According to DFT-PBEsol, Ga2In2AsSb3/InAs (cation first, ε = +0.25% in InAs) has an absolute strain in the barrier layer of 1.66 %.
According to DFT-PBEsol, In2PAs on AlGa3Sb4 (ε = +0%) with anion-first stacking has an absolute strain in the barrier layer of 2.36 %.
At the DFT-PBEsol level, AlAs on GaAs (ε = +0%) with anion-first stacking shows an absolute strain in the barrier layer of 0.264 %.
At the DFT-PBEsol level, MgZnSe2 on Ga3InAs4 (ε = +0%) with anion-first stacking shows an absolute strain in the barrier layer of 0.315 %.
According to DFT-PBEsol, MgZn2CdSe4/Ga3InAs4 (cation first, ε = +0.4% in Ga3InAs4) has an absolute strain in the barrier layer of 0.540 %.
According to DFT-PBEsol, In2PAs/Al3GaSb4 (cation first, ε = −1.7% in Al3GaSb4) has an absolute strain in the barrier layer of 0.995 %.
According to DFT-PBEsol, InAs/GaInAs2 (cation first, ε = +0.25% in GaInAs2) has an absolute strain in the barrier layer of 3.27 %.
According to DFT-PBEsol, CdS on Ga3InAs4 at +0.8% strain, cation first has an absolute strain in the barrier layer of 0.191 %.